Computed values

LAK gives Zr₅Sb₃Se (space group P6₃/mcm) (structure optimized with r2SCAN) a ballistic conductance per unit area across the (0001) plane of 0.433 ×10¹⁵ S/m², a ballistic conductance per unit area across the (101̄0) plane of 0.301 ×10¹⁵ S/m², a ballistic conductance per unit area across the (112̄0) plane of 0.304 ×10¹⁵ S/m² and a ballistic conductance per unit area across the (101̄1) plane of 0.401 ×10¹⁵ S/m².
optB88-vdW//PBE0-D3(BJ) predicts that the gas-phase reaction Al(acac)Cl2 → Al(acac)Cl + Cl (acac: acetylacetonate) (remark: not checked against measurements) has a heat of reaction, ΔH, at 298 K of 507.2 kJ mol⁻¹.
rev-vdW-DF2 predicts that the band of the symmetric Hf-O stretch of O bonded to C and Hf (one mode per cell) at the reacting site after the step N-H* + Hf(OMe)4 → N-Hf(OMe)3* + MeOH on β-Si₃N₄(0001) functionalized with NH₂ at 6.0/nm² and NH at 6.0/nm² (lateral cell size 1.5 nm²) (remark: such values missed their lab check in r2SCAN+rVV10; the product may have lower forms; less sure, as it couples to atoms that were held) has a harmonic vibrational wavenumber ν̃ of 468 1/cm.
optB88-vdW//rev-vdW-DF2 predicts that the reaction CH2CCH2* → CH2CCH* + H* on Si-terminated MnP-type RhSi(011) (axes b < a < c) (remark: the same calculation in rev-vdW-DF2 missed its lab check) has an ETS − EIS, with the adsorbed reactant as initial state of 1.18 eV and a transition-state energy referenced to the vapor-phase reactant of -0.62 eV.
rev-vdW-DF2 gives Mn₂(CO)₁₀ sublimation (C2/c phase, molecular solid, 2 formula units in each primitive cell) (remark: this method missed its lab check on differences between like compounds; probably too high, as the crystal has no thermal expansion or disorder) a sublimation entropy ΔS_sub at 298 K and 1 bar of 222 J/(mol K).
RPBE gives RuAl (ruthenium aluminide) (space group Pm3̄m) ((110)[001] shear at a constant hydrostatic pressure of 4 GPa, other stress components relaxed, stress and strain relative to the hydrostatic state) (remark: past the first instability in r2SCAN) a shear stress (true) at 21% applied shear strain of 17.4 GPa, a shear stress (true) at 22.7% applied shear strain of 17.5 GPa, a shear stress (true) at 24.5% applied shear strain of 17.4 GPa and a shear stress (true) at 28% applied shear strain of 16.9 GPa.
LC-ωPBE-D3(BJ)/SMD//B3LYP-D4 gives the aqueous oxidation of the Ge-H bond of GeH(GeH3)F-H (a cluster model of germanium) by H2O2 (3 further explicit waters, etchant at 1 mol/L, an alternative to the lowest path found, one-step oxidation) (remark: this method missed its lab check; ωB97M-V's barriers for Ge and SiGe are far above those from measured etch rates) a Gibbs energy of activation at 25 °C taken as the largest increase from the reactants or any preceding minimum of 197.6 kJ mol⁻¹.
r2SCAN+rVV10 gives tetragonal (P42/nmc) HfO₂ with Ce on 12.5% of the cation sites, the dopants occupying adjacent cation planes in turn, normal to the b axis of the polar phase (no applied stress or strain, modeled with a Hf₂₈Ce₄O₆₄ cell) (remark: not checked against measurements) a bulk modulus (Voigt–Reuss–Hill average) of 200 GPa and an isotropic aggregate shear modulus, (GV + GR)/2 of 61 GPa.
RPBE gives the interface between NaCl-type TiN(001) and fcc Cu(111) (listed bottom to top, common cell with 3:5 surface unit cells, peak strain 1.7%, successive crystals' close-packed directions rotated 14°) (remark: the same calculation in r2SCAN missed its lab check; an idealized interface) a W_adh for TiN (bottom)/Cu (top) of 0.70 J/m².
ωB97X-D3(BJ) gives the abstraction MoO₂I₂(g) + SiCl₃(g) → MoO₂I(g) + SiCl₃I(g) a transition-state entropy at 298 K and 1 bar (relative to the separated reactants, doublet path) of -163.9 J/(mol K) and a zero-point contribution to the transition-state enthalpy (relative to the separated reactants, doublet path) of 0.3 kJ/mol.
HSE06 ΔSCF on r2SCAN+rVV10 geometries predicts that a surface Hf atom (bonded to 6 O, and to N of the adsorbate; 1.5 Å below the adsorbate-free surface's top heavy atom) beside the adsorbed product of the step O-H* + O-Hf(NEt2)3* → (O)2Hf(NEt2)2* + HNEt2 (earlier: Hf(NEt2)4 binds at O-H and loses NEt2 as HNEt2) on hydroxylated m-HfO₂(1̄11) slab with 2.3 singly coordinated and 2.3 bridge-bonded OH groups per nm² of surface (0.76 nm⁻² coverage) (remark: its lab check passed, but had no case like this; its calibration, in a metal, may not carry over; the product may have lower forms; less sure for a transition metal in a compound) has a BE(Hf 4f7/2) relative to E_vac of the surface prior to adsorption (single-line experimental calibration) of 21.14 eV.
scalar-relativistic LDA predicts that a single gas-phase pair of neutral P and Ag atoms (classical trajectories on the repulsive branch of the lowest potential curve found, at the stated c.m. energy) (remark: not checked against measurements) has a diffusion cross-section Q⁽¹⁾ at E = 100 eV of 3.66 Å², a diffusion cross-section Q⁽¹⁾ at E = 300 eV of 2.31 Å², a diffusion cross-section Q⁽¹⁾ at E = 1000 eV of 1.20 Å² and a diffusion cross-section Q⁽¹⁾ at E = 3000 eV of 0.581 Å².
rev-vdW-DF2 predicts that the decomposition of surface-bound CH₂OH to surface-bound CHOH and hydrogen adatom on Ru(101̄5) (remark: this method missed its lab check) has an ETS − EIS, with the adsorbed reactant as initial state of 0.47 eV.
r2SCAN+rVV10 predicts that the etch step F2(g) → F (on the site's neighbour H) + F (on the site's own Si), with the surface's Si-H parted, which frees HF (the first reaction of F2 near the Si-Si back bond of (*Si)(*SiH)2SiH) on Si(110), with one H on each top Si atom (1.25 nm² cell) (remark: its k-points omit Γ, so the gap may be too wide) has an energy of the highest occupied state of the initial slab, referenced to vacuum of -5.31 eV and a lowest unoccupied level of the slab relative to the vacuum level before reaction of -3.23 eV.
DFT-r2SCAN gives an In atom (bonded to 5 O; 2.51 Å from the defect) at interstitial H (charge -1; as H on metal; nearest metals In at 1.8 Å, Zn at 1.9 Å, In at 2.5 Å, In at 2.8 Å and Zn at 2.8 Å) in amorphous In-Zn oxide (In:Zn = 1:1) (remark: such values missed their lab check, which had only other elements; a learned potential made the glass; usually not the lowest form at this charge) a ¹¹⁵In NMR quadrupolar coupling parameter C_Q of 118 MHz and an electric field gradient asymmetry parameter of 0.23.
DD-PBE0 gives interstitial H in a non-crystalline In-Ga-Zn mixed oxide (In:Ga:Zn = 5:1:6 by moles of metal) (mean value over the sites) (remark: a learned potential made the glass; not checked against measurements; leaves out levels buried in the valence band, so may be too shallow; some of its traps are shallow in r2SCAN, and may ionise in a larger cell) a filled Kohn-Sham defect level relative to the conduction band minimum (charge -1, as a hydroxyl beside two trapped electrons) of -1.38 eV.
DFT-r2SCAN predicts that an O atom (neighbours Ga at 1.83 Å (which has 3 O), Zn at 2.00 Å (5 O), Ga at 2.10 Å (5 O), Zn at 2.15 Å (5 O); 3.43 Å from the defect) at an O vacancy (charge +1; the missing O was bonded to 1 In, 1 Ga and 1 Zn; nearest metals Ga at 2.0 Å, Zn at 2.2 Å, In at 2.3 Å, In at 2.9 Å and Zn at 3.2 Å) in amorphous In-Ga-Zn oxide (In:Ga:Zn = 2:1:3) (remark: not checked against measurements; a learned potential made the glass; this form is never the stable one in HSE06) has an isotropic hyperfine interaction constant of the ¹⁷O nucleus of -19.0 MHz, a ¹⁷O HFC tensor principal value of least magnitude of -9.0 MHz, a principal ¹⁷O hyperfine coupling constant of intermediate magnitude of -9.1 MHz and a ¹⁷O hyperfine tensor eigenvalue of greatest magnitude of -39.0 MHz.
optB88-vdW//rev-vdW-DF2 gives the reaction TaBr5(g) + 7/3 [AlI3]2(g) + 7 H2(g) → Al3Ta(s) + 5/3 AlBr3(g) + 14 HI(g) (remark: this method missed its lab check, putting depositions too far uphill) a reaction energy without zero-point or thermal corrections of 13.77 eV, a ΔrG at 200 °C, pi = 1 bar for every gas of 9.44 eV, a ΔrG at 300 °C, pi = 1 bar for every gas of 8.64 eV and a ΔrG at 400 °C, pi = 1 bar for every gas of 7.87 eV.
r2SCAN with HSE06 band edges gives a Re dopant on a C site in 3C-silicon carbide (dopant-favourable growth limit, (Δμ_Re, Δμ_C) = (-0.12, 0) eV with respect to the elements) (remark: not converged with the cell's size; not checked against measurements) an E_form at the VBM (q = +2) of 5.55 eV, an E_form at the VBM (q = +1) of 6.42 eV, an E_form at the VBM (q = 0) of 8.35 eV, an E_form at the VBM (q = -1) of 10.82 eV and a defect formation energy at mid-gap of 7.54 eV.
DFT-PBEsol gives H migration by the interstitial mechanism in cubic BAs (space group F-43m) (path: the lowest for long-range travel, charge -1) (remark: not checked against measurements) a lowest principal value of the migration dipole tensor, P_saddle − ⟨P_ground⟩ with the ground state averaged over its orientations (positive when it dilates the lattice) of -11.9 eV, a ΔP2 (ΔP1 ≤ ΔP2 ≤ ΔP3), principal values of the saddle-point elastic dipole minus the orientation-averaged ground-state dipole, positive = expansive of -1.3 eV and a maximum eigenvalue of the elastic dipole difference P_saddle − ⟨Pgs⟩, with ⟨ ⟩ the average over orientations (positive = expansive) of 15.0 eV.
DFT-r2SCAN gives interstitial H in amorphous Ga-Zn oxide (Ga:Zn = 1:1) (charge +1, as a hydroxyl whose O is bonded to Zn at 2.04 Å, Zn at 2.08 Å, Zn at 2.15 Å, with the next O 2.01 Å from H) (remark: a learned potential made the glass; this method's wavenumbers just missed their lab check) an O-H stretching vibration wavenumber without anharmonic correction of 3444 1/cm, an O-H bond length of 0.983 Å and a q_Bader(H) of 0.61 e.
r2SCAN+rVV10 gives a freestanding Hf₀.₅Zr₀.₅O₂ membrane with (001) faces and 6 cation layers, derived from the polar oIII polymorph (Pca2_1) (polarization along c, Hf and Zr on alternating planes, (1×2) surface cell of 53 Å² with 2 OH⁻ bound to the positive side and 2 H⁺ to the negative side) (remark: not checked against measurements) a surface energy σ (mean of both faces, relative to the crystal and free H2O at 0 K) of 1.39 J/m², an energy with respect to the bulk monoclinic (P21/c) phase and isolated H₂O at 0 K of 420.3 meV per cation and a relative energy of the parent bulk polymorph, referenced to bulk monoclinic P21/c of 39.3 meV per cation.
HSE06 ΔSCF on r2SCAN geometries predicts that an In atom (neighbours O at 2.05, 2.11, 2.19, 2.21, 2.27 and 2.39 Å; nearest metal Ga at 2.99 Å) in amorphous In-Ga-Zn-O (In:Ga:Zn = 1:3:2) (defect-free quenched configuration #2) (remark: not checked against measurements; a learned potential made the glass) has an In 3d chemical shift in binding energy, referenced to the average of all In sites in the defect-free film of -0.33 eV.
DFT-r2SCAN gives a Zn atom (bonded to 4 O; 3.91 Å from the defect) at an O vacancy (charge +2; the missing O was bonded to 4 Zn; nearest metals Zn at 2.1 Å, Zn at 2.5 Å, Zn at 2.6 Å, Zn at 2.7 Å and Zn at 3.7 Å) in a-In-Zn-O (cation ratio In:Zn = 1:5) (remark: such values missed their lab check; a learned potential made the glass; includes a lasting rearrangement of the glass) an electric quadrupole interaction constant C_Q(⁶⁷Zn) of -20.2 MHz and an electric field gradient asymmetry parameter of 0.83.
LAK predicts that Hf₅CuPb₃ (space group P6₃/mcm) (structure optimized with r2SCAN) has a ρλ along the a axis at constant λ of 36.8 ×10⁻¹⁶ Ω m², a resistivity–mean free path product for transport along c, constant-λ approximation of 9.59 ×10⁻¹⁶ Ω m² and a resistivity scaling figure of merit ρλ (constant-λ approximation, from orientation-averaged σ) of 18.9 ×10⁻¹⁶ Ω m².
DFT-r2SCAN gives a Zn atom (with a share of the trapped electrons; neighbours O at 1.89, 1.98 and 2.27 Å; nearest metal Ga at 2.33 Å; 1.76 Å from the defect) at an O vacancy holding one H (charge -1; as H on metal; the missing O was bonded to 2 In and 1 Zn; nearest metals Ga at 1.1 Å, Zn at 1.8 Å, Zn at 2.0 Å, In at 3.3 Å and Zn at 3.4 Å) in amorphous In-Ga-Zn-O (In:Ga:Zn = 3:1:1) (remark: such values missed their lab check; a learned potential made the glass; it may ionize in a larger cell; metals trap two of the electrons, and in HSE06 such forms are almost never as stable as charge +1) an electric quadrupole interaction constant C_Q(⁶⁷Zn) of 35.4 MHz and an electric field gradient asymmetry parameter of 0.75.
r2SCAN-D4//ωB97X-D3(BJ) predicts that the gas-phase dissociative ionization e⁻ + SnH2Ph → SnH2 + Ph⁺ + 2 e⁻ (remark: not checked against measurements) has a thermochemical threshold Eth(0 K) of 10.35 eV.
r2SCAN+rVV10 predicts that the band of the symmetric C-H stretch of CH2 bonded to C and N (mixed with the antisymmetric C-H stretch of CH3 bonded to C; the higher in wavenumber of 2 such; one mode per cell) at the reacting site after the step Hf(NEtMe)4 → Hf(NEtMe)3* + NEtMe* on bare α-quartz SiO2(0001), closed by siloxane bridges (1.4 nm² cell) (remark: not checked against measurements; the product may have lower forms) has an IR intensity per cell with the field normal to the surface of 1.8 km/mol.
PBE0-D3(BJ) on r2SCAN+rVV10 geometries gives the reaction Si-N + NH3 → Si-NH2 + H-N of one molecule with one Si-N bond in amorphous Si2N2O (lowest found in a search over such bonds) (remark: the same calculation in r2SCAN+rVV10 missed its lab check on reaction energies; a learned potential made the glass) a net reaction energy E_rxn (reference: molecule in vacuum and empty glass matrix, negative values favorable) of -1.28 eV.
r2SCAN-D4//ωB97X-D3(BJ) predicts that gaseous ReF (name: rhenium monofluoride) (remark: not checked against measurements) has an anion vertical detachment energy of 1.47 eV.
r2SCAN-D4/SMD//B3LYP-D4 with no outer waters predicts that the aqueous conversion of [Ru(C2O4)(H2O)4] (octahedral, singlet, ligand bound by 2 carboxyl O) to [Ru(C2O4)(H2O)5] (octahedral, singlet, ligand bound by 1 carboxyl O) (balanced by liquid water; ligand, in any protonation state: oxalate) (remark: not checked against measurements) has a standard free energy change ΔG° at 25 °C of 33.2 kJ mol⁻¹.
r2SCAN+rVV10 gives BCl₃ adsorbed on θ-TaN(0001) whose next N layer is fully replaced by NH (molecular adsorption, coverage 1.12 nm⁻²) (remark: not checked against measurements; an idealized termination; a bond of the surface opens) an adsorption energy, negative when adsorption is favourable of -0.95 eV.